Calculated properties

Task: estimate the hybrid DFT (HSE06) result for Y₃La₃P₂As₄ [C2, no. 5].
Answer: electronic density of states near the Fermi level (within about 0.4 eV) 0.059 states/eV per atom

Task: estimate the DFT (PBEsol) result for the PdLaSb₂ (100) surface [P4/nmm, no. 129] (9.0 Å film).
Answer: electronic density of states near the Fermi level (within about 0.2 eV) 0.709 states/eV per atom

Q: What does DFT (PBEsol) give for Sn₅SiN₈ [Pm, no. 6] (remark: doubtful)?
A: The orientationally averaged effective hole mass (harmonic average) is 1.632 m0.

Q: What does DFT (r2SCAN) give for In₄RuLa [Pmma, no. 51]?
A: The electronic density of states near the Fermi level (within about 0.4 eV) is 0.437 states/eV per atom.